[PET-OMAD-S (machine-learned potential)] Ba2V2O7 (space group C2/m): volume = 18.2 Å³/atom
[LDA] CuTeSe (space group P213), (110) surface, 8.9 Å film (remark: doubtful: it includes the strain energy of another functional's geometry): surface energy = 0.64 J/m2
[HSE06] Rb2Ag4S3 (space group C2/m), I substituting for S (site 3 of 3), 1 in 12: theoretical widest gap near the Fermi level = 0.665 eV, theoretical gap between filled and empty levels = 0.000 eV
[PBEsol] Ti2CO, (110)-oriented film, ~8 Å thick, outermost Ti replaced by Mn: mean distance to the nearest neighbour = 1.920 Å, height between the outermost atoms = 6.114 Å, distance from a replaced site to the nearest atom of the rest of the film = 1.824 Å
[HSE06] V2CSn MAX phase, (11-20) slab, thickness t = 6.2 Å: density of states within about 0.2 eV of the Fermi level = 0.461 states/eV per atom
[HSE06] CuBa2P2O8 (space group C2/m), (001) slab, thickness t = 13.2 Å (remark: not the ground state): ionization energy = 6.66 eV
[HSE06] ZrHf4C4N (space group R3m), neutral Hf on the Zr site (HfZr), supercell size: 40 atoms: density of states within about 0.4 eV of the Fermi level = 0.115 states/eV per atom
[r2SCAN+rVV10] ScSbSe2Te (space group P1), neutral Se interstitial, 40-atom cell: theoretical widest gap near the Fermi level = 0.911 eV, theoretical gap between filled and empty levels = 0.911 eV